Within r2SCAN+rVV10, a regular Al-O bond near the interface of Al2SiO5 on GaN(0001) (1.4 Å into the amorphous Al2SiO5 from interface 1, the Ga face, (0001), of GaN against Al2SiO5, total charge 0, reaction: among the atoms of Al-O + HF, a step that breaks O-H, O-Al, O-Al, Al-F, Al-O and Al-F and forms O-H, Al-O, Al-F and Al-O) (remark: one path at one site in one model; an end point may not be fully relaxed; the path dips below its end; not checked against measurements) is found to have a ΔEFS vs. neutral site + HF(g) of 0.41 eV.